Relaxed structures from a DFT study of interstitial Zn at the Ga core of the Frank partial of vacancy type in GaAs (F-43m)

They can include metastable forms and reference structures, such as a clean host or a free molecule. Learned potentials proposed many of the starting structures, and made any amorphous part.

The defect in the dipole's cell (As308Ga308Zn, charge -1, net moment 1 μB), relaxed in r2SCAN:
617
Lattice="21.3215 -21.2769 -1.8854 20.0624 21.2769 1.9412 0 0 16.0337" pbc="T T T"
As 23.963 -11.862 0.048
Ga 26.281 -11.03 0.025
As 26.282 -8.571 0.026
Ga 28.528 -7.595 -0.007
As 33.077 -7.556 0.017
Ga 7.855 -6.617 0.044
Ga 35.273 -6.346 0.033
As 28.486 -5.18 -0.01
Ga 24.037 -4.504 0.035
As 7.906 -4.15 0.032
Ga 30.563 -3.917 0.023
As 35.277 -3.83 0.036
Ga 10.271 -3.597 -0.031
Ga 3.338 -2.946 0.031
As 24.206 -2.074 0.033
Ga 26.525 -1.22 -0.033
As 3.482 -0.461 0.043
As 19.091 -18.317 0.091
Ga 21.479 -17.565 0.094
As 21.577 -15.1 0.072
Ga 23.933 -14.326 0.059
Ga 16.965 -14.037 0.077
As 17.014 -11.58 0.071
Ga 19.36 -10.91 0.065
Ga 12.425 -10.364 0.078
As 19.392 -8.464 0.063
As 12.443 -7.913 0.09
Ga 21.716 -7.723 0.052
Ga 14.815 -7.364 0.06
As 21.733 -5.28 0.053
As 14.852 -4.936 0.062
Ga 17.202 -4.314 0.069
Ga 37.606 -2.853 0.071
As 17.267 -1.9 0.095
Ga 19.588 -1.169 0.078
Ga 12.704 -0.586 0.096
As 37.675 -0.339 0.056
Ga 14.969 2.11 0.219
Ga 30.127 -1.65 0.707
As 12.611 1.741 0.872
Ga 9.471 7.548 1.783
As 7.35 6.179 1.937
As 14.097 7.631 1.921
As 9.524 9.997 1.876
As 16.307 11.006 1.948
Ga 11.699 11.258 1.891
Ga 27.441 -14.307 2.035
As 27.439 -11.817 2.04
Ga 29.645 -10.692 2.013
As 29.668 -8.261 2.032
Ga 25.16 -7.743 2.04
Ga 31.83 -7.086 2.041
As 25.166 -5.29 2.042
As 31.769 -4.69 2.042
Ga 27.437 -4.378 2.026
As 4.492 -3.822 2.033
Ga 6.881 -3.15 2.034
As 27.785 -1.943 2.029
Zn 32.351 -1.571 2.043
Ga 23.073 -1.248 2.048
As 7.161 -0.639 2.023
As 34.054 0.195 2.038
Ga 4.799 0.327 2.021
As 23.016 1.183 2.046
Ga 31.856 1.423 2.03
Ga 25.328 1.95 2.033
As 4.958 2.826 2.01
Ga 7.368 3.611 2.017
As 32.159 3.809 2.021
Ga 34.576 4.128 2.024
As 25.318 4.363 2.024
As 18.548 4.522 2.044
Ga 27.66 4.949 2.021
Ga 20.836 5.305 2.027
As 34.675 6.606 2.013
As 27.723 7.385 2.006
As 20.849 7.746 1.993
Ga 30.093 7.918 2.008
Ga 23.162 8.485 1.997
Ga 16.34 8.566 1.962
As 30.116 10.37 2
As 23.183 10.931 1.983
Ga 25.521 11.62 1.99
Ga 18.606 11.863 1.964
As 25.553 14.068 1.979
As 18.627 14.322 1.956
Ga 20.964 15.111 1.967
As 21.03 17.572 1.96
As 22.665 -18.4 2.102
Ga 17.949 -17.435 2.101
As 25.101 -15.15 2.067
As 18.072 -14.961 2.082
Ga 20.43 -14.245 2.079
As 20.485 -11.784 2.069
As 13.548 -11.284 2.073
Ga 22.82 -11.02 2.057
Ga 15.903 -10.676 2.076
As 22.849 -8.563 2.054
As 15.928 -8.23 2.076
Ga 18.279 -7.596 2.069
As 8.95 -7.536 2.057
Ga 11.301 -6.935 2.065
As 18.311 -5.163 2.073
As 11.32 -4.454 2.071
Ga 20.629 -4.434 2.061
Ga 13.732 -4.099 2.067
Ga 33.931 -3.482 2.054
As 20.744 -2.001 2.063
As 13.714 -1.707 2.075
Ga 16.096 -1.073 2.082
Ga 38.927 0.473 2.051
As 16.271 1.316 2.094
Ga 18.54 2.093 2.063
Ga 14.001 5.242 2.127
As 11.574 4.731 2.53
Ga 30.123 -1.647 3.363
As 12.753 1.501 3.387
As 10.848 6.862 3.661
Ga 12.902 8.246 3.906
As 12.892 10.671 3.925
As 15.145 14.213 3.944
As 17.49 17.598 3.949
As 19.948 20.888 3.948
Ga 26.269 -11.029 4.049
As 12.444 -7.903 4.046
Ga 28.504 -7.56 4.044
Ga 3.339 -2.949 4.029
Ga 37.607 -2.853 4.05
Ga 19.587 -1.162 4.048
As 3.487 -0.466 4
As 37.675 -0.338 4.047
Ga 1.145 0.404 3.995
As 30.585 0.631 4.005
Ga 21.883 2.02 4.048
Ga 15.052 2.105 4.028
As 8.55 2.62 4.045
Ga 3.733 3.653 3.996
As 21.926 4.456 4.036
Ga 24.234 5.194 4.043
Ga 17.44 5.34 4.046
As 31.2 7.043 4.041
Ga 33.577 7.538 4.024
As 24.274 7.628 4.002
As 17.442 7.771 3.987
Ga 26.61 8.294 3.991
Ga 19.736 8.587 3.998
As 26.635 10.729 3.988
As 19.744 11.036 3.976
Ga 29.006 11.284 4.003
Ga 15.128 11.738 3.953
Ga 22.069 11.803 3.983
As 22.11 14.261 3.973
Ga 24.462 14.982 3.984
Ga 17.451 15.122 3.957
Ga 19.856 18.409 3.958
As 19.098 -18.329 4.102
Ga 21.483 -17.572 4.108
As 21.574 -15.106 4.086
Ga 23.929 -14.331 4.076
Ga 16.945 -14.069 4.086
As 23.955 -11.866 4.065
As 17.003 -11.606 4.077
Ga 19.35 -10.923 4.074
Ga 12.43 -10.355 4.063
As 26.274 -8.568 4.054
As 19.388 -8.475 4.071
Ga 21.714 -7.731 4.061
As 33.082 -7.571 4.059
Ga 14.812 -7.344 4.086
Ga 7.846 -6.612 4.06
Ga 35.276 -6.352 4.08
As 21.734 -5.286 4.062
As 28.473 -5.155 4.071
As 14.842 -4.91 4.094
Ga 24.039 -4.509 4.056
Ga 17.197 -4.311 4.076
As 7.89 -4.142 4.063
Ga 30.56 -3.911 4.054
As 35.28 -3.835 4.071
As 24.207 -2.079 4.059
As 17.266 -1.895 4.063
Ga 26.528 -1.228 4.102
Ga 12.708 -0.781 4.133
Ga 8.238 0.123 4.147
Ga 35.36 0.642 4.082
As 26.422 1.155 4.053
As 19.581 1.268 4.09
As 35.631 3.153 4.059
As 28.742 4.146 4.053
As 15.179 4.495 4.088
Ga 31.106 4.608 4.086
Ga 10.26 -3.62 4.176
Ga 11.03 3.088 4.25
As 10.347 -1.204 4.815
Ga 28.617 1.85 4.824
Ga 9.557 7.309 5.787
As 9.588 9.845 5.831
As 7.339 6.143 5.902
As 13.998 7.499 5.942
Ga 11.7 11.236 5.948
Ga 27.486 -14.308 6.048
As 27.481 -11.803 6.038
Ga 29.712 -10.677 5.954
As 29.767 -8.203 6.006
Ga 31.896 -6.822 6.032
As 4.457 -3.836 6.042
Ga 34.053 -2.988 6.042
Ga 23.006 -1.258 6.044
As 34.121 -0.324 6.035
Ga 4.652 0.347 6.03
Ga 31.945 0.922 6.03
As 4.941 2.827 5.999
As 32.159 3.472 6.031
Ga 7.368 3.602 6.018
As 25.347 4.343 6.033
Ga 27.67 5.079 6.032
Ga 20.818 5.295 6.04
As 34.645 6.571 6.036
As 27.705 7.48 6.018
As 20.859 7.738 5.998
Ga 30.092 7.946 6.039
Ga 16.252 8.497 5.983
Ga 23.169 8.488 6.002
As 30.121 10.39 6.019
As 23.183 10.932 5.989
As 16.282 10.958 5.965
Ga 25.525 11.602 5.998
Ga 18.585 11.84 5.976
As 25.552 14.056 5.991
As 18.617 14.305 5.964
Ga 20.957 15.102 5.972
As 21.028 17.566 5.962
As 22.681 -18.397 6.115
Ga 17.921 -17.477 6.102
As 25.128 -15.142 6.076
As 18.049 -14.994 6.09
Ga 20.409 -14.264 6.087
As 20.469 -11.801 6.079
As 13.527 -11.28 6.082
Ga 22.803 -11.033 6.069
Ga 15.891 -10.705 6.081
As 22.831 -8.578 6.069
As 15.922 -8.262 6.077
Ga 25.138 -7.755 6.06
Ga 18.268 -7.611 6.075
As 8.961 -7.54 6.064
Ga 11.348 -7.064 6.077
As 25.135 -5.311 6.071
As 18.297 -5.179 6.076
As 11.404 -4.639 6.083
Ga 20.614 -4.448 6.064
Ga 27.387 -4.373 6.099
As 31.888 -4.312 6.051
Ga 13.742 -3.995 6.1
Ga 6.823 -3.149 6.064
As 20.683 -2.016 6.059
As 13.857 -1.554 6.139
Ga 16.21 -1.03 6.079
As 6.914 -0.623 6.084
Ga 38.939 0.461 6.051
As 22.96 1.172 6.051
As 16.069 1.37 6.133
Ga 25.245 1.906 6.053
Ga 18.403 2.108 6.077
Ga 34.524 4.093 6.056
As 18.518 4.533 6.069
Ga 13.905 5.055 6.075
As 27.678 -1.964 6.167
As 12.109 3.416 6.385
As 10.38 -1.167 7.341
Ga 28.602 1.826 7.297
As 10.701 6.838 7.844
Ga 29.539 -1.701 7.937
Ga 12.838 8.154 7.949
As 17.482 17.602 7.949
Ga 26.283 -11.033 8.047
Ga 28.542 -7.617 8.031
As 33.071 -7.484 8.049
As 7.905 -4.145 8.049
Ga 10.271 -3.594 7.985
Ga 3.337 -2.946 8.047
Ga 8.326 0.219 7.964
Ga 1.144 0.407 8.034
As 30.538 0.501 8.018
As 26.393 1.12 8.049
As 19.578 1.261 8.05
As 8.578 2.825 8.046
As 35.604 3.06 8.04
Ga 3.758 3.66 8.005
As 28.73 4.132 8.017
As 21.928 4.456 8.039
Ga 31.116 4.504 8.026
Ga 24.232 5.198 8.016
As 31.198 6.968 8.024
Ga 33.556 7.533 8.033
As 24.267 7.631 8.013
As 17.452 7.769 7.983
Ga 26.603 8.293 8.035
Ga 19.743 8.583 7.992
As 12.886 10.605 7.955
As 26.63 10.727 8.014
As 19.745 11.032 7.981
Ga 28.997 11.286 8.018
Ga 15.115 11.714 7.971
Ga 22.067 11.8 7.99
As 15.148 14.194 7.973
As 22.101 14.256 7.981
Ga 24.448 14.972 7.988
Ga 17.451 15.123 7.965
Ga 19.857 18.407 7.963
As 19.976 20.887 7.955
As 19.094 -18.331 8.108
Ga 21.48 -17.57 8.111
As 21.574 -15.106 8.089
Ga 23.931 -14.328 8.077
Ga 16.931 -14.087 8.094
As 23.963 -11.867 8.067
As 16.99 -11.621 8.087
Ga 19.337 -10.937 8.082
Ga 12.416 -10.369 8.094
As 26.29 -8.578 8.052
As 19.371 -8.489 8.081
As 12.436 -7.917 8.106
Ga 21.693 -7.746 8.073
Ga 14.808 -7.37 8.075
Ga 7.852 -6.61 8.06
Ga 35.267 -6.279 8.068
As 21.699 -5.305 8.075
As 28.534 -5.216 8.053
As 14.844 -4.941 8.076
Ga 23.996 -4.53 8.072
Ga 17.192 -4.319 8.08
Ga 30.572 -3.863 8.061
As 35.276 -3.743 8.063
Ga 37.625 -2.847 8.07
As 24.049 -2.1 8.086
As 17.246 -1.903 8.096
Ga 26.324 -1.281 8.072
Ga 19.56 -1.168 8.069
Ga 12.707 -0.585 8.111
As 3.482 -0.461 8.059
As 37.698 -0.346 8.064
Ga 35.343 0.516 8.057
Ga 21.877 2.02 8.054
As 15.121 4.51 8.119
Ga 17.397 5.34 8.079
Ga 14.969 2.109 8.234
Ga 10.731 4.341 8.161
As 12.611 1.742 8.89
Ga 9.472 7.558 9.802
As 14.105 7.623 9.95
As 9.53 10.013 9.889
Ga 11.688 11.308 9.931
Ga 29.687 -10.636 10.03
As 29.766 -8.18 10.048
Ga 27.428 -4.363 10.043
As 27.75 -1.939 10.048
As 7.161 -0.638 10.041
Ga 4.799 0.328 10.038
Ga 31.852 0.981 10.048
As 4.96 2.827 10.027
As 32.142 3.479 10.039
Ga 7.369 3.613 10.035
Ga 34.524 4.042 10.041
As 25.301 4.368 10.04
Ga 27.644 4.944 10.037
Ga 20.834 5.304 10.043
As 7.353 6.185 9.955
As 34.636 6.536 10.03
As 27.717 7.38 10.022
As 20.847 7.745 10.01
Ga 30.092 7.893 10.025
Ga 23.158 8.488 10.014
Ga 16.346 8.561 9.986
As 30.112 10.352 10.016
As 23.182 10.934 9.999
As 16.315 11.001 9.978
Ga 25.518 11.623 10.006
Ga 18.611 11.864 9.983
As 25.552 14.071 9.995
As 18.629 14.323 9.973
Ga 20.966 15.111 9.984
As 21.029 17.572 9.974
As 22.669 -18.398 10.119
Ga 17.924 -17.478 10.111
As 25.11 -15.141 10.083
As 18.053 -14.996 10.097
Ga 20.415 -14.264 10.094
Ga 27.452 -14.286 10.051
As 20.473 -11.801 10.084
As 27.469 -11.788 10.056
As 13.534 -11.303 10.083
Ga 22.811 -11.032 10.073
Ga 15.889 -10.695 10.089
As 22.84 -8.576 10.07
As 15.913 -8.247 10.09
Ga 25.151 -7.75 10.056
Ga 18.261 -7.61 10.084
As 8.947 -7.533 10.069
Ga 11.299 -6.934 10.08
Ga 31.898 -6.803 10.057
As 25.161 -5.303 10.059
As 18.284 -5.177 10.088
As 11.319 -4.453 10.087
Ga 20.597 -4.446 10.077
As 31.9 -4.297 10.057
Ga 13.731 -4.1 10.083
As 4.491 -3.821 10.05
Ga 6.88 -3.148 10.052
Ga 34.05 -2.948 10.065
As 20.645 -2.011 10.079
As 13.713 -1.708 10.092
Ga 22.933 -1.237 10.065
Ga 16.096 -1.076 10.097
As 34.058 -0.308 10.058
Ga 38.937 0.463 10.069
As 22.991 1.19 10.062
As 16.27 1.312 10.109
Ga 25.31 1.958 10.05
Ga 18.537 2.089 10.079
As 18.548 4.517 10.059
Ga 14.005 5.235 10.152
As 11.575 4.734 10.554
As 12.754 1.5 11.404
As 10.849 6.87 11.677
Ga 12.902 8.257 11.923
As 12.894 10.687 11.941
Ga 28.519 -7.584 12.038
As 28.522 -5.193 12.04
Ga 30.572 -3.86 12.048
Ga 3.338 -2.949 12.047
As 24.052 -2.1 12.04
Ga 26.329 -1.286 12.035
As 3.487 -0.465 12.019
Ga 1.146 0.406 12.015
As 26.392 1.115 12.049
Ga 15.055 2.096 12.047
As 35.605 3.063 12.049
Ga 3.739 3.66 12.012
Ga 31.115 4.501 12.049
As 31.197 6.965 12.029
Ga 33.559 7.517 12.028
As 24.269 7.633 12.019
As 17.451 7.761 12.006
Ga 26.605 8.296 12.003
Ga 19.74 8.585 12.017
As 26.633 10.731 12.003
As 19.749 11.035 11.994
Ga 29.002 11.288 12.01
Ga 15.128 11.757 11.97
Ga 22.071 11.804 12.002
As 15.143 14.238 11.961
As 22.111 14.262 11.991
Ga 24.462 14.983 12.001
Ga 17.456 15.13 11.974
As 17.49 17.602 11.966
Ga 19.856 18.406 11.975
As 19.956 20.884 11.966
As 19.099 -18.329 12.119
Ga 21.484 -17.571 12.123
As 21.574 -15.107 12.101
Ga 23.93 -14.331 12.09
Ga 16.942 -14.073 12.096
As 23.957 -11.867 12.079
As 16.998 -11.611 12.09
Ga 26.272 -11.032 12.059
Ga 19.344 -10.93 12.087
Ga 12.428 -10.357 12.073
As 26.282 -8.575 12.06
As 19.376 -8.484 12.085
As 12.442 -7.905 12.061
Ga 21.698 -7.743 12.073
As 33.075 -7.496 12.06
Ga 14.809 -7.347 12.101
Ga 7.847 -6.612 12.076
Ga 35.268 -6.28 12.076
As 21.704 -5.303 12.073
As 14.836 -4.913 12.112
Ga 24.001 -4.53 12.052
Ga 17.19 -4.314 12.097
As 7.891 -4.141 12.08
As 35.275 -3.743 12.073
Ga 37.624 -2.846 12.083
As 17.247 -1.898 12.093
Ga 19.561 -1.161 12.088
As 37.697 -0.345 12.073
As 30.54 0.502 12.078
Ga 35.342 0.518 12.058
As 19.573 1.268 12.112
Ga 21.873 2.023 12.069
As 8.551 2.621 12.063
As 28.73 4.126 12.057
As 15.186 4.484 12.107
As 21.921 4.459 12.056
Ga 24.227 5.2 12.06
Ga 17.446 5.331 12.065
Ga 10.261 -3.62 12.194
Ga 29.54 -1.698 12.163
Ga 12.712 -0.781 12.153
Ga 8.239 0.123 12.165
Ga 11.03 3.087 12.269
As 10.35 -1.204 12.834
Ga 28.602 1.824 12.796
Ga 9.556 7.319 13.801
As 27.684 -1.962 13.944
As 7.34 6.149 13.917
As 14.004 7.491 13.947
As 9.594 9.862 13.85
Ga 11.688 11.286 13.941
Ga 29.712 -10.677 13.977
As 29.767 -8.203 14.019
Ga 27.39 -4.371 14.011
Ga 4.653 0.348 14.048
Ga 25.245 1.907 14.044
As 4.942 2.829 14.016
As 32.158 3.471 14.047
Ga 7.368 3.605 14.034
Ga 34.523 4.092 14.031
As 25.347 4.344 14.042
Ga 27.67 5.079 14.036
As 34.643 6.569 14.033
As 27.705 7.48 14.024
As 20.862 7.738 14.018
Ga 30.091 7.944 14.01
Ga 16.255 8.493 13.993
Ga 23.171 8.489 14.023
As 30.119 10.388 14.014
As 23.185 10.932 14.009
As 16.289 10.955 13.97
Ga 25.526 11.602 14.014
Ga 18.589 11.842 13.992
As 25.552 14.056 14.008
As 18.619 14.308 13.981
Ga 20.958 15.103 13.99
As 21.027 17.567 13.983
As 22.679 -18.395 14.132
Ga 17.945 -17.435 14.113
As 25.128 -15.141 14.092
As 18.066 -14.961 14.106
Ga 27.486 -14.307 14.064
Ga 20.424 -14.247 14.102
As 20.478 -11.788 14.093
As 27.481 -11.803 14.052
As 13.537 -11.264 14.093
Ga 22.81 -11.025 14.082
Ga 15.9 -10.692 14.094
As 22.835 -8.571 14.077
As 15.927 -8.252 14.093
Ga 25.141 -7.751 14.06
Ga 18.274 -7.604 14.092
As 8.963 -7.543 14.078
Ga 11.35 -7.066 14.094
Ga 31.897 -6.822 14.063
As 25.138 -5.307 14.054
As 18.299 -5.173 14.095
As 11.404 -4.641 14.101
Ga 20.616 -4.444 14.084
As 31.888 -4.312 14.058
Ga 13.743 -3.996 14.12
As 4.457 -3.837 14.059
Ga 6.824 -3.151 14.081
Ga 34.053 -2.988 14.088
As 20.685 -2.013 14.094
Ga 23.007 -1.257 14.083
Ga 16.212 -1.033 14.115
As 6.914 -0.624 14.101
As 34.121 -0.324 14.079
Ga 38.939 0.461 14.085
Ga 31.944 0.922 14.069
As 22.96 1.173 14.069
Ga 18.405 2.106 14.102
As 18.521 4.531 14.091
Ga 13.907 5.047 14.088
Ga 20.82 5.295 14.063
As 13.858 -1.555 14.164
As 16.071 1.366 14.156
As 12.111 3.41 14.404
Ga 28.618 1.852 15.268
As 10.378 -1.169 15.36
As 10.7 6.839 15.855
Ga 12.838 8.156 15.942
As 12.886 10.607 15.933
Ga 8.325 0.218 15.98
Ga 35.361 0.641 16.032
As 26.423 1.163 16.045
As 35.63 3.151 16.029
Ga 3.758 3.661 16.022
As 28.741 4.152 16.021
Ga 31.107 4.61 15.989
Ga 24.24 5.193 16.034
As 31.199 7.044 16.012
As 24.273 7.627 16.031
Ga 33.572 7.551 16.037
As 17.453 7.77 15.998
Ga 26.609 8.291 16.049
Ga 19.743 8.584 16.01
As 26.632 10.725 16.029
As 19.746 11.033 15.999
Ga 29 11.281 16.025
Ga 15.114 11.716 15.963
Ga 22.068 11.8 16.009
As 15.146 14.196 15.951
As 22.101 14.255 15.999
Ga 24.449 14.971 16.005
Ga 17.45 15.125 15.982
As 17.481 17.603 15.982
Ga 19.856 18.409 15.986
As 19.976 20.888 15.976
Ga 1.144 0.408 16.053
As 30.582 0.629 16.091
As 19.588 1.261 16.074
Ga 21.888 2.018 16.076
As 8.577 2.824 16.061
As 15.122 4.51 16.135
As 21.935 4.454 16.06
Ga 17.397 5.342 16.097
Ga 10.73 4.342 16.172
